Computed values

Crystal; System; Theory; Remark; Isotropic part of the ¹⁷O hyperfine tensor [MHz]; Anisotropic part b of the ¹⁷O hyperfine interaction (A∥ = a_iso + 2b) [MHz]
low quartz (SiO2); Ge_Si, charge -1, spin 1/2, about C1 symmetry, nucleus: O with 2 Si at 1.60 to 1.63 Å, 3.29 Å from the atom with the most spin; r²SCAN on HSE06 geometries; "a lower, rearranged state exists; in a test radical the isotropic part was over 25% off the all-electron value"; -15.8; -1.29